We ran scalar-relativistic r2SCAN on the sodium–potassium neutral-atom pair in isolation (lowest electronic state found, the interaction energy over the bare nuclei's repulsion) (remark: not checked against measurements) and found that its screening function at r = 2.6 Å is 8.16e-05 and its screening function at r = 2.8 Å is -0.000146.
When the reaction SiH3OC(CH3)(CHC(CH3)(O))* → SiH2OC(CH3)(CHC(CH3)(O))* + H* on Sc/Si-terminated ScSi(010) (axes c < a < b) is calculated with rev-vdW-DF2 (remark: not checked against measurements; the program warned about an electronic state; a lower, chelated state may have been missed), the ΔrE for separately adsorbed species is -0.17 eV.
When the aluminum–potassium neutral-atom pair in isolation (lowest electronic state found, relative to the separate atoms) is calculated with scalar-relativistic MP2 (remark: not checked against measurements), the interatomic potential at 1.5 Å is 12.82 eV, the interatomic potential at 1.6 Å is 9.339 eV, the interatomic potential at 1.8 Å is 5.182 eV, the interatomic potential at 2 Å is 2.910 eV, the interatomic potential at 2.2 Å is 1.551 eV and the interatomic potential at 2.4 Å is 0.733 eV.
When a rutile cell of 8 TiO2 formula units in which tin replaces 1 of the titanium atoms ((110) film at +2% biaxial strain, space group Cm) is calculated with PBEsol (remark: not checked against measurements), the lowest Γ-point optical phonon frequency (24-atom cell, no LO-TO splitting) is 60 cm-1 and the highest Γ-point optical phonon frequency (24-atom cell, without LO-TO splitting) is 783 cm-1.
We ran scalar-relativistic r2SCAN on the silver–cadmium neutral-atom pair in isolation (lowest electronic state found, classical scattering by the repulsive part of the potential, Cd striking Ag at rest, by laboratory energy) (remark: not checked against measurements) and found that its nuclear stopping power per unit atomic number density at 204 eV is 548 eV Å², its nuclear stopping power per unit atomic number density at 613 eV is 1050 eV Å², its nuclear stopping power per unit atomic number density at 2042 eV is 1950 eV Å² and its nuclear stopping power per unit atomic number density at 6126 eV is 3220 eV Å².
When a C atom (in C12H10Mo; bonded to 2 C and Mo, and to 2 Ru of the surface; one of 2 alike) of reacted Mo(C6H6)2 (split into C12H10Mo (on Ru) and 2 × H (on Ru)) on pristine Ru(0001) (coverage 0.99 per nm²) is calculated with RPBE ΔSCF on r2SCAN+rVV10 geometries (remark: not checked against measurements; other products may be lower), the core-level C 1s binding-energy shift (relative to C bonded to H, 2 C and Mo in gaseous Mo(C6H6)2, after adding the adsorbate-free surface's work function) is -0.90 eV.
We ran PBEsol on Ta migration by the interstitial mechanism in diamond cubic Si (Fd-3m) (path: the lowest for long-range travel, charge +1) (remark: the same calculation in r2SCAN missed its lab check) and found that its ΔVm (> 0 if the migration barrier rises under compression) is 12.8 Å³, its minimum ∂Em/∂ε_biax over orientations, (001) plane, tensile strain positive is -94 meV/%, its strain derivative of the migration barrier for biaxial strain in the (001) plane (tensile positive), maximum over orientations is -83 meV/%, its (∂Em/∂ε)_min over orientations, uniaxial stress along [110], tension positive is -82 meV/% and its maximum strain derivative of the migration barrier over orientations, uniaxial stress along [110] (tensile strain positive) is -5 meV/%.
We ran ωB97M-V//ωB97X-D3(BJ) on the gas-phase dissociative electron attachment e⁻ + ZnEt(NMe2) → ZnEt⁻ + NMe2 (remark: not checked against measurements) and found that its thermochemical threshold Eth(0 K) is 2.12 eV.